Computed values

At the ωB97X-D3(BJ) level, the gas-phase protolysis TiI4 + CH3OH → Ti(CH3O)I3 + HI shows an entropy of reaction at 298 K and 1 bar of 10.5 J/(mol K) and a zero-point vibrational energy contribution to the heat of reaction of -12.7 kJ/mol.
According to rev-vdW-DF2, the CH3F/TiSi2(021) adsorption system (C49 phase, Si outermost layer, axes ordered a < c < b) has a r(C–H) within the adsorbate of 1.10 Å and a r(C–F) within the adsorbate of 1.41 Å.
According to r2SCAN molecular dynamics, one impact of a neutral 15 eV Ar atom on NH2- and NH-terminated a-Si3N4 (rearranged structure) (incident along the normal, aimed at a point 0.1 Å from the highest Si atom, on a line that passes 0.60 Å from H 0.7 Å above the top and 0.66 Å from N at the top, slab at 0 K, depths below the host's highest atom, negative above it) (remark: the total energy wasn't well conserved; one trajectory, not a mean; a learned potential made the glass) has a ΔE_pot at 51.3 fs of 5.68 eV, a ΔE_pot at 76 fs of 10.28 eV, a ΔE_pot at 111.7 fs of 8.02 eV, a ΔE_pot at 134.9 fs of 6.38 eV, a ΔE_pot at 170.3 fs of 5.75 eV and a ΔE_pot at 186.9 fs of 6.04 eV.
At the RPBE on rescaled r2SCAN geometries level, a free-standing 0.23 nm thick (110) film of WSi2 [I4/mmm] (1 monolayer, 300 K, transport along [1-1-1]) (remark: not checked against measurements) shows a ballistic conductance per unit width of 4.95 G₀/nm, a specific ballistic conductance Gb/A of 1.67 ×10¹⁵ S/m², a ballistic conductance per unit area normalised by its bulk value of 10.5, a (σ/τ)/(σ/τ)_bulk at equal constant τ of 12.8 and a ratio of majority-spin to total ballistic conductance of 41 %.
At the RPBE on rescaled r2SCAN geometries level, C trapped at a vacancy of Al in AuAl2 [Fm-3m] (C next to 4 Al and 1 Au, host Au displaced off the lattice sites, including the vacancy's formation, C taken from CH4 with release of H2, removed Al referred to the pure element) (remark: not checked against measurements) shows a dissolution energy neglecting zero-point vibrations of 4.88 eV and a zero-point-corrected dissolution energy (zero-point term from r²SCAN) of 4.31 eV.
According to r2SCAN+rVV10, Pt(MeCp)Me3 adsorbed on Si(111), with one H on each top Si atom (not dissociated, surface concentration 0.87E14 cm-2) has an E_def(surface) of 0.00 eV, an adsorbate distortion energy of 0.01 eV, an adsorbate-surface interaction energy relative to the deformed fragments of -0.43 eV and an Ec^nl contribution to E_ads of -0.37 eV.
According to r2SCAN, Ge (Fd-3m) doped with 1.56 at.% substitutional Sn (6.8×10²⁰ cm⁻³) (periodic neutral impurities, r2SCAN lattice of the undoped host, spin-orbit coupling neglected, conduction band minimum taken at the L point) (remark: not checked against measurements) has a doping-induced valence band edge shift (aligned at the host cores) of 0.021 eV, a spectral weight retained by the valence band edge of 99 %, a VBM weight on Sn of 2.4 %, an energy shift of the bottom of the conduction band on doping, with the cores of the host atoms lined up of 0.019 eV, a remaining spectral weight at the bottom of the conduction band of 98 % and a proportion of the CBM wavefunction residing on Sn of 1.0 %.
According to RPBE-D3//r2SCAN+rVV10, a single fluorine atom adsorbed on the clean β-Ga2O3(010) surface (coverage of 0.73 nm⁻²) (remark: not checked against measurements; the gap nearly closes, so it's sensitive to the cell and method; the surface is metastable, as it has a lower form) has a binding energy to the surface (negative if bound) of -3.82 eV and an adsorption energy with respect to 1/2 F2(g) of -2.84 eV.
At the HISS level, a Si dangling bond (backed by two O and one Si) with added Cl near the interface of SiO2 on Si0.75Ge0.25(110) strained to Si (1.4 Å deep in a-SiO2, measured from interface 1) (remark: one site in one model; the site was built around H, so may be tight; a lower structure may be missing; not checked against measurements) shows a defect passivation energy with a reservoir of Cl2 molecules and a mid-gap Fermi level in Si0.75Ge0.25 (negative for an exothermic reaction) of -2.92 eV and a passivation reaction energy (negative if exothermic) from HCl, releasing 1/2 H2 (Fermi level at mid-gap of Si0.75Ge0.25) of -1.90 eV.
According to r2SCAN-D4/SMD//B3LYP-D4 with 12 explicit outer waters, the acid ionization [TiOCl2(H2O)3](aq) ⇌ H⁺(aq) + [TiOCl2(OH)(H2O)2]⁻(aq) (remark: the same calculation in ωB97M-V/SMD missed its lab check; the method's mean absolute error on like measurements is 2.6 log units) has an acidity constant pK_a at 25 °C of 3.4.
At the scalar-relativistic LDA level, an isolated pair of neutral Na and Si atoms (lowest electronic state found, classical scattering by the repulsive part of the potential, by centre-of-mass energy) (remark: not checked against measurements) shows a transport cross section at 100 eV of 2.33 Å², a transport cross section at 300 eV of 1.32 Å², a transport cross section at 1000 eV of 0.557 Å² and a transport cross section at 3000 eV of 0.221 Å².
At the HSE06 on r2SCAN geometries level, a Zn atom (bonded to 5 O; to 4 O without the defect; 3.99 Å from the defect) at an O vacancy holding one H (charge -1; as H on metal; the missing O was bonded to 2 In, 1 Ga and 1 Zn; nearest metals Ga at 2.1 Å, In at 2.1 Å, Zn at 2.4 Å, In at 2.5 Å and In at 3.6 Å) in In-Ga-Zn oxide (amorphous, 3:2:1 metal atomic ratio) (remark: such values missed their lab check; a learned potential made the glass; metals trap two of the electrons, and in HSE06 such forms are almost never as stable as charge +1; includes a lasting rearrangement of the glass) shows a C_Q (e²qQ/h) of ⁶⁷Zn of -33.4 MHz.
According to ωB97M-V//r2SCAN+rVV10, the reaction AlCH3(g) → AlCH3* (adsorption of a growth species) on clean GaN(10-10) (1.32 nm² cell) (remark: not checked against measurements) has an adsorbate binding energy Eb (negative if bound) of -3.12 eV.
At the ωB97M-V/SMD//B3LYP-D4 with no outer waters level, the aqueous conversion of [MnF4(H2O)2]⁻ (octahedral, quintet) to [MnF4(H2O)]⁻ (square pyramidal, quintet) (water in the balanced reaction taken as liquid) (remark: not checked against measurements) shows a ΔG⦵ at 25 °C of 5.7 kJ/mol.
At the PBEsol level, Mg-doped wurtzite ZnO with Mg on 16.7% of cation sites ((0001) film, -3% biaxial strain, one Zn40Mg8O48 SQS) (remark: not checked against measurements) shows an a of 3.139 Å and a lattice constant c of 5.352 Å.
At the rev-vdW-DF2 level, the CH3OH + Cl → CH3O + HCl reaction with all species adsorbed on Ru(0001) (remark: this method missed its lab check; only an estimate, as no saddle converged) shows an activation energy relative to the separately adsorbed reactants of 1.42 eV.
According to LAK ΔSCF on r2SCAN geometries, an In atom (neighbours O at 2.04, 2.04, 2.08 and 2.08 Å; nearest metal Zn at 3.22 Å; 2.37 Å from the defect) at an O vacancy (charge +2; the missing O was bonded to 4 In; nearest metals In at 2.2 Å, In at 2.4 Å, In at 2.4 Å, In at 2.4 Å and Zn at 3.6 Å) in amorphous In-Ga-Zn oxide (In:Ga:Zn = 5:1:3) (remark: not checked against measurements; a learned potential made the glass; without the cell's charged background, about 0.2 eV higher per unit of positive charge) has an In 3d BE shift vs. mean In BE of the defect-free film of 0.22 eV.
According to r2SCAN on r2SCAN+rVV10 geometries, a surface O atom (bonded to 2 Al, and to Si of the adsorbate; 0.1 Å above the adsorbate-free surface's top heavy atom; one of 2 alike) beside the adsorbed product of the step O-H* + O-SiHCl2* → (O)2SiHCl* + HCl (earlier: SiHCl3 binds at O-H and loses Cl as HCl) on hydroxylated α-Al2O3(0001) surface with 15.3 bridging OH groups per nm² (surface coverage 0.73 nm⁻²) (remark: the product may have lower forms) has a ground-state Bader charge of O of -1.64 e, a net Bader charge of the core-ionized oxygen atom, core-hole charge included of -0.94 e and a spread of the O 1s initial-state shifts across like atoms (highest minus lowest) of 0.11 eV.
According to r2SCAN, C trapped at a vacancy of Si in CoSi [P2_13] (C coordinated by 7 Co) has a shortest carbon-cobalt distance of 2.02 Å and a d(C–V_Si) with the vacancy at the nearest ideal Si site of 0.21 Å.
At the PBE0-D3(BJ)//ωB97X-D3(BJ) level, the gas-phase dissociative electron attachment e⁻ + Ru(acac)(CO)2 → Ru(CO)2⁻ + acac (acac: acetylacetonato) (remark: not checked against measurements) shows a 0 K thermochemical threshold energy of 2.98 eV.
At the transition-state theory on r2SCAN+rVV10 level, the reaction O-[C3H9Si]* + Hf(NMe2)4 → O-Hf(NMe2)3* + [C3H9Si]NMe2 (Hf(NMe2)4 = tetrakis(dimethylamido)hafnium) at a full inhibitor layer of (dimethylamino)trimethylsilane (bound by SiMe3(NMe2) + H* → SiC3H9* + C2H7N; 3.4 per nm²) on amorphous TiO2 with 4.1×10¹⁴ OH/cm² (1.46 nm² surface unit cell, gas-phase pressure of 10 Pa) (remark: not checked against measurements; from a constrained structure, not a true saddle; one patch of a glass that a learned potential made; with estimated vibrations) shows a common logarithm of the net per-site reaction rate in s⁻¹ at 150 °C, competition from other reactions ignored of -15.1, a common logarithm of the net per-site reaction rate in s⁻¹ at 250 °C, competition from other reactions ignored of -13.3 and a common logarithm of the net per-site reaction rate in s⁻¹ at 350 °C, competition from other reactions ignored of -12.1.
According to HSE06 on r2SCAN geometries, an O atom (neighbours Ga at 1.84 Å (which has 4 O), Zn at 1.88 Å (3 O), Ga at 1.98 Å (3 O); 3.1 Å from the defect) at an O vacancy (charge 0; the missing O was bonded to 1 Ga and 2 Zn; nearest metals Ga at 1.5 Å, Zn at 1.7 Å, Zn at 2.8 Å, In at 3.1 Å and Ga at 3.6 Å) in underdense amorphous InGaZnO4 of density 4.75 g/cm³ (remark: such values missed their lab check; a learned potential made the glass) has a ¹⁷O NMR quadrupolar coupling parameter C_Q of 5.31 MHz and an EFG asymmetry parameter η of 0.39.
At the scalar-relativistic r2SCAN level, an isolated pair of neutral Si and Mn atoms (lowest electronic state found, the interaction energy over the bare nuclei's repulsion) (remark: not checked against measurements) shows a screening function φ(0.45 Å) of 0.0872, a screening function φ(0.5 Å) of 0.0718, a screening function φ(0.6 Å) of 0.0506, a screening function φ(0.7 Å) of 0.0368, a screening function φ(0.8 Å) of 0.0259 and a screening function φ(0.9 Å) of 0.0176.
According to rev-vdW-DF2//r2SCAN+rVV10, the reaction HfCl4 → HfCl3* + Cl* at a full inhibitor layer of butanethiol (bound by BuSH → C4H9S* + H*; 0.7 per nm²) on dried amorphous SiO2, with strained, exposed Si and 1.4 free OH per nm² (1.45 nm² cell) (remark: not checked against measurements; one patch of a glass that a learned potential made; the slab has a lower form) has a ΔE, separated reactants → adsorbed products of -0.93 eV.